Calculated properties

formula, case, functional, remark, dissociation energy at 0 K [eV]
gas-phase dissociation BH2Et⁺ → BH2 + C2H5⁺, -, ωB97M-V//ωB97X-D3(BJ), not checked against measurements, 2.27
gas-phase dissociation InMe(NHMe)⁺ → InMe⁺ + NHMe, -, ωB97M-V//ωB97X-D3(BJ), not checked against measurements, 2.57
gas-phase fragmentation of the Si(NCO)₄⁻ anion to Si(NCO)₃⁻ and neutral NCO, -, ωB97M-V//ωB97X-D3(BJ), not checked against measurements, 2.93
the gas-phase dissociation HfF4(PH3)⁺ (in loosely held pieces) → HfF4⁺ + PH3, -, ωB97M-V//ωB97X-D3(BJ), not checked against measurements, 4.63
gas-phase dissociation Ni(CO)(CNMe)⁻ → Ni(CNMe)⁻ + CO, CNMe: methyl isocyanide, ωB97M-V//ωB97X-D3(BJ), not checked against measurements; the double hybrid and the other functionals disagree; spin-contaminated, 2.19
TiBr₃⁻ + Br dissociation channel of isolated TiBr₄⁻, -, ωB97M-V//ωB97X-D3(BJ), "not checked against measurements; unsure, as CCSD(T) disagrees", 3.67
gas-phase dissociation Rh(thd)(CO)2⁺ → Rh(thd)(CO) + CO⁺, "thd: 2,2,6,6-tetramethyl-3,5-heptanedionato", ωB97M-V//ωB97X-D3(BJ), not checked against measurements, 8.43
gas-phase dissociation SnCl3(NMe2)⁻ → SnCl2(NMe2) + Cl⁻, -, ωB97M-V//ωB97X-D3(BJ), not checked against measurements, 1.70
the gas-phase dissociation CH2NHMe⁺ → NHMe⁺ (rearranged) + CH2, parent molecule: methylaminomethyl radical, ωB97M-V//ωB97X-D3(BJ), not checked against measurements, 4.41
PdCl⁻ + Cl dissociation channel of isolated PdCl₂⁻, -, ωB97M-V//ωB97X-D3(BJ), not checked against measurements, 4.39
PCl₂ + Br⁺ dissociation channel of isolated PCl₂Br⁺, -, ωB97M-V//ωB97X-D3(BJ), not checked against measurements, 4.65
gas-phase elimination of atomic oxygen from SiO(OH)⁺ yielding Si(OH)⁺, -, ωB97M-V//ωB97X-D3(BJ), not checked against measurements, 2.96
gas-phase dissociation WO(OMe)⁻ → WO⁻ + OCH3, -, ωB97M-V//ωB97X-D3(BJ), not checked against measurements; a ground state's spin is unsure, 4.81
the gas-phase dissociation ZnMe(dmp)⁺ → Zn(dmp)⁺ + CH3, dmp: 3-dimethylaminopropyl, ωB97M-V//ωB97X-D3(BJ), not checked against measurements, 1.63
the gas-phase dissociation Ir(iPr-amd)(CO)⁺ → Ir(iPr-amd) + CO⁺, "iPr-amd: N,N'-diisopropylacetamidinato", ωB97M-V//ωB97X-D3(BJ), not checked against measurements, 10.64
gas-phase dissociation Se(SiMe3)F⁺ → Se(SiMe3)⁺ + F, -, ωB97M-V//ωB97X-D3(BJ), not checked against measurements, 3.28
the gas-phase dissociation Si(CF3)4⁻ → Si(CF3)3⁻ + CF3, -, ωB97M-V//ωB97X-D3(BJ), not checked against measurements, 1.29
gas-phase elimination of atomic chlorine from BCl₂(O₂CH)⁺ yielding BCl(O₂CH)⁺, -, ωB97M-V//ωB97X-D3(BJ), not checked against measurements, 1.31
the gas-phase dissociation Zr(OMe)2⁻ → Zr(OMe)⁻ + OCH3, -, ωB97M-V//ωB97X-D3(BJ), not checked against measurements, 5.15
Mo(C₄H₆)⁺ + CO dissociation channel of isolated Mo(C₄H₆)(CO)⁺, ligand: butadiene, ωB97M-V//ωB97X-D3(BJ), not checked against measurements; a ground state's spin is unsure, 1.11
WCl + H⁺ dissociation channel of isolated WHCl⁺, -, ωB97M-V//ωB97X-D3(BJ), not checked against measurements, 8.31
ZrI⁻ + O dissociation channel of isolated ZrOI⁻, -, ωB97M-V//ωB97X-D3(BJ), not checked against measurements; spin-contaminated, 8.14
TeO⁻ + Br dissociation channel of isolated TeOBr⁻, -, ωB97M-V//ωB97X-D3(BJ), not checked against measurements; a ground state's spin is unsure, 2.51
gas-phase fragmentation [TaF₅(OH₂)]⁺ (rearranged structure) → [TaF₄(OH₂)]⁺ + F, -, ωB97M-V//ωB97X-D3(BJ), not checked against measurements, 0.98
gas-phase dissociation GeMe2(CF3)⁻ → GeMe2⁻ + CF3, -, ωB97M-V//ωB97X-D3(BJ), not checked against measurements, 3.75
SiHCl + F⁺ dissociation channel of isolated SiHFCl⁺, -, ωB97M-V//ωB97X-D3(BJ), not checked against measurements, 14.48
gas-phase dissociation NHEt⁻ → C2H5 + NH⁻, parent molecule: ethylaminyl radical, ωB97M-V//ωB97X-D3(BJ), not checked against measurements, 3.58
gas-phase dissociation CHF=CH⁺ (rearranged) → C2H2⁺ + F, parent molecule: 2-fluorovinyl radical, ωB97M-V//ωB97X-D3(BJ), not checked against measurements, 4.61
the gas-phase dissociation SeF⁺ → Se⁺ + F, -, ωB97M-V//ωB97X-D3(BJ), not checked against measurements, 3.35
gas-phase dissociation SiMe2(OH)⁺ → SiMe2 + OH⁺, -, ωB97M-V//ωB97X-D3(BJ), not checked against measurements, 11.14
gas-phase dissociation MgCp(NCO)⁻ → MgCp⁻ + NCO, -, ωB97M-V//ωB97X-D3(BJ), not checked against measurements, 4.16
the gas-phase dissociation WOI2⁺ → WI2⁺ + O, -, ωB97M-V//ωB97X-D3(BJ), not checked against measurements, 6.98